PBEsol (partly with r²SCAN force constants) + T-matrix predicts that substitutional Na on the C site in 3C-SiC (+2 charge state, spin 1/2, Na relaxed off-center) (remark: not checked against measurements; the defect's scattering is probably a little low; a charged defect's resonance can depend on the cell's size; leaves out scattering by the defect's spin or reorientation; from a small supercell, whose images affect the defect strongly; rough, as an atom is too loosely held to be harmonic) has a lowest resonance frequency of phonon scattering from scattering phase shifts, sharp and broad resonances alike of 1.3 THz.
r²SCAN+rVV10 on rev-vdW-DF2 geometries predicts that an ordered monolayer of the phosphonic acid C12H27O3P (R-PO(OH)2 → RPO3H* + ½ H2, R = dodecyl) on uncoated beta-Mo2N(001) (packing density 3.69 molecules/nm², 2 per supercell) (remark: not checked against measurements; r2SCAN+rVV10's magnetism here may be an artefact; the uncoated surface has a lower, rebuilt form; protons moved, so the layer isn't quite the equation's product) has a ΔE_rxn per molecule (vs uncoated surface + gas, negative if favourable) of -4.34 eV.
RPBE//r²SCAN+rVV10 gives the reaction O-H* + Ge(OMe)4 → O-Ge(OMe)3* + MeOH (first ligand exchange) on α-cristobalite SiO2(101) with 4.9 single silanols per nm² (1.63 nm² cell) (remark: r2SCAN+rVV10 missed its lab check on barriers) a reaction barrier with respect to the adsorbed initial state of 0.95 eV, an energy of the activated complex with the isolated reactants taken as zero of 0.87 eV and a ΔE‡_rev (adsorbed products → TS) of 1.05 eV.
ωB97M-V/SMD//B3LYP-D4 with 12 explicit outer waters predicts that aqueous [Sc(C2O4)(OH)(H2O)4] (pentagonal bipyramidal, singlet, ligand bound by 2 carboxyl O; ligand, in any protonation state: oxalate) has a summed IAO partial charge of the outer waters of 0.06 e.
RPBE//r²SCAN+rVV10 predicts that the reaction 1/2 S2(g) → S(surface) on S-covered Ge(100) at 1.6 S atoms/nm², starting from the clean p(2×2) buckled-dimer surface (cell area 1.28 nm²) (remark: r2SCAN+rVV10 missed its lab check on metals; a rebuilt layer, which a real surface needn't reach) has a coverage-averaged reaction energy, 0 → this coverage of -1.46 eV and a mean energy change of the reaction on going from 0.8 nm⁻² to this coverage of -1.82 eV.
r²SCAN+rVV10//rev-vdW-DF2 gives the reaction Hf(N(CH3)2)4(g) + SiH3Cl(g) → HfSi(s) + 4 CH3NCH2(g) + 3 H2(g) + HCl(g) (remark: this method missed its lab check, putting depositions too far uphill) a ΔEel for the reaction of 6.20 eV, a reaction free energy ΔG(T = 200 °C, pi = 1 bar for each gas) of 1.68 eV, a reaction free energy ΔG(T = 300 °C, pi = 1 bar for each gas) of 0.88 eV and a reaction free energy ΔG(T = 400 °C, pi = 1 bar for each gas) of 0.08 eV.
ωB97M-V/C-PCM//B3LYP-D4 predicts that the aqueous cleavage of the Si-O bond of SiF3-OSi(OH)3 (a cluster model of SiO2) by F⁻ (no further explicit waters, etchant at 1 mol/L, associative path) (remark: this method missed its lab check; with so few waters the separated reactants lie too high, so the etchant seems too reactive) has a G(reactant complex) − G(separated reactants) at 25 °C of -47.5 kJ/mol, a relative Gibbs energy of TS1 (Si-F formation, 25 °C, separated reactants taken as zero) of -43.6 kJ/mol, a G_rel of the intermediate (adduct, 25 °C, separated reactants as reference) of -112.1 kJ/mol and a relative free energy of the product complex (PC) at 25 °C, with the sum of the isolated reactants set to zero of 53.6 kJ/mol.
DLPNO-CCSD(T)/CBS//B3LYP-D4 plus ωB97M-V/SMD solvation gives the aqueous process that converts HF + Sc(OH)2(NHScCl2(H2O))(H2O) to Sc(OH)2(NH2)(H2O) + ScFCl2(H2O) (purely implicit solvation in pure water, undissociated molecules at 1 M) (remark: checked against only a few measurements; the continuum hydrates HF too weakly) a Gibbs free energy of reaction at 25 °C of -98.5 kJ/mol.
HISS gives a Ga–vacancy defect pair (Ga_Al–V_N) in AlN (total magnetic moment 1 μB for q = 0 and 0 μB for q = -1, metastable configuration at q = 0) (remark: this method missed its lab check) an E(0/−1) - E_VBM of 5.08 eV and an E_CBM - E(0/−1) of 1.53 eV.
HSE06-D3(BJ)//r²SCAN+rVV10 predicts that the reaction O-H* + Sn(OMe)4 → O-Sn(OMe)3* + MeOH (first ligand exchange) on hydroxylated rutile SnO2(110), with 4.7 terminal OH and 4.7 bridging OH per nm² (1.29 nm² cell) (remark: r2SCAN+rVV10 missed its lab check on barriers; a barrierless path may exist; a lower path may exist; other bonds change too; sensitive to the slab's thickness) has an energy barrier measured from the adsorbed state of 0.52 eV, a ΔE‡ measured from the infinitely separated reactants of -1.44 eV, a ΔE‡_rev (adsorbed products) of 0.02 eV and an overall reaction barrier, maximum energy rise from any state to a subsequent state, including product desorption of 1.09 eV.
r²SCAN+rVV10 gives a parallel bilayer of CdI2-type ZnBr2 on SnSe2, strained to a common lattice, AbC BcA stacked (stacking notation starts at the bottom, capitals mark anions, common in-plane lattice imposed on the layers) (remark: not checked against measurements; rough, as the fitted sliding curve is poor) a wavenumber of the rigid-layer shear mode of 12.8 cm⁻¹.
rev-vdW-DF2 gives HfCp2 adsorbed on Hf/N-terminated HfN(100) an adsorbate net charge from Bader charge analysis of -0.17 e, a work function shift on adsorption at 1 adsorbate per 1.54 nm² of -0.06 eV and a highest harmonic vibrational frequency of the adsorbate of 3163 cm⁻¹.